DFT results

compound  case  theory  remark  Hirshfeld charge on the Al atom [e]  Hirshfeld charge on each methyl ligand [e]  Hirshfeld charge on the bis(trimethylsilyl)amido ligand [e]  Hirshfeld spin population on the Al atom  Hirshfeld spin population on each methyl ligand  Hirshfeld spin population on the bis(trimethylsilyl)amido ligand
gaseous AlMe2(hmds)⁻  doublet, anion of: (bis(trimethylsilyl)amido)dimethylaluminium  ωB97X-D3(BJ)  the ion is at best metastable  0.23  -0.33  -0.58  0.62  0.09  0.21